We ran r²SCAN + Landauer transport on Mn on the Cu site at the (101)[010] symmetric tilt grain boundary of θ-CuAl₂ (solute coverage 4.34 atoms/nm²) (remark: this method missed its lab check on pure metals' clean boundaries; a lower structure of the clean boundary exists; the solute hardly binds there; the solute's site lies off the boundary plane; the functionals differ widely on the added resistance; what a magnetic solute adds depends strongly on the functional; the functionals differ on the solute's moment; may not be converged) and found that its spin-up resistance-area product is 1.69 fΩ m² and its spin-down specific resistance is 2.21 fΩ m².
When Mn_6 cluster on the clean m-HfO₂(-111) surface (lowest-lying isomer found, unreacted with the support) is calculated with HSE06+D3(BJ)//r²SCAN+rVV10 (remark: the same calculation in r2SCAN+rVV10 missed its lab check; the flat form isn't level), the per-atom atomisation energy of the adsorbed cluster into gas-phase atoms, leaving the clean slab is 1.81 eV and the ΔE of fission into supported clusters of size 4 and 2 is 1.07 eV.
We ran a mean-field microkinetic model on RPBE//rev-vdW-DF2 (worse than guessing on published processes) on plasma-free ALD of Mo metal on Mo(110) by successive pulses of Mo(CO)₆, HI and H₂ (doses: 10 Pa for 2 s then 100 Pa for 10 s then 100 Pa for 10 s, with 5 s purges) (remark: this model missed its lab check; the model has no sink for the precursor's carbon, so any that stays limits growth; saturation is unsure, as dense layers rebuild the surface; unlimited, CVD-like growth from an endless supply of gas, with solid Mo2C favoured) and found that its net number of Mo atoms deposited per unit area per cycle at 400 °C is 1600 atoms/nm².
We ran r²SCAN+rVV10 on O3 adsorbed on chlorinated rutile TiO2(110), with 2.6 terminal Cl and 2.6 bridging Cl per nm² (coverage 0.87 per nm², intact) and found that its d_min(O_ads-Ti_surf) is 2.29 angstrom and its largest O-O bond length change, adsorbed minus free molecule is 0.021 angstrom.
We ran HSE06-D3(BJ)//r²SCAN+rVV10 on the reaction GeH2(g) + Cl* → GeH2Cl* (insertion in a surface bond) at a surface Ge atom next to Si on chlorine-passivated silicon (001) surface with 2×1 periodicity (2.36 nm² surface cell) (remark: not checked against measurements) and found that its E_ads before reaction (negative = bound) is -0.65 eV and its reaction energy ΔE, separated reactants → product is -2.26 eV.
When the reaction CH₃CCl₃(g) → CCl₃(g) + CH₃(g) (parent molecule: 1,1,1-trichloroethane) is calculated with ωB97M-V//ωB97X-D3(BJ) (remark: not checked against measurements), the BDE at 0 K is 3.68 eV.
We ran HSE06 ΔSCF on r²SCAN geometries on an In atom (with a share of the trapped electrons; neighbours O at 2.12, 2.21, 2.22, 2.23 and 2.23 Å; nearest metal Zn at 2.91 Å; 2.06 Å from the defect) at an O vacancy (charge 0; the missing O was bonded to 2 In and 1 Zn; nearest metals In at 1.4 Å, In at 2.1 Å, Zn at 2.2 Å, In at 3.2 Å and Zn at 3.3 Å) in a-In–Ga–Zn–O with cation ratio In:Ga:Zn = 5:1:3 (remark: not checked against measurements; a learned potential made the glass) and found that its ΔEB(In 3d) with respect to the pristine-film In average is -0.30 eV.
We ran RPBE on r²SCAN geometries on Ru migration by the vacancy mechanism in TiSi2 (Fddd) (on Ti's site, paired with a vacancy of Ti, axes a < b < c) (remark: not checked against measurements) and found that its vacancy–solute binding energy, positive for attraction is 0.36 eV.